Calculations on FeRh2Ir8 (space group C2/m) with r²SCAN yield a single-crystal elastic constant C11 of 614 GPa, a single-crystal elastic constant C12 of 235 GPa, a single-crystal elastic constant C13 of 156 GPa, a single-crystal elastic constant C22 of 533 GPa, a single-crystal elastic constant C23 of 235 GPa and a single-crystal elastic constant C33 of 607 GPa.

Calculations on Sc3Fe8Zn (space group R3m) with r²SCAN yield a single-crystal elastic constant C11 of 217 GPa, a single-crystal elastic constant C12 of 79.1 GPa, a single-crystal elastic constant C13 of 66.5 GPa, a single-crystal elastic constant C33 of 224 GPa, a single-crystal elastic constant C44 of 59.7 GPa and a single-crystal elastic constant C14 of -13.5 GPa.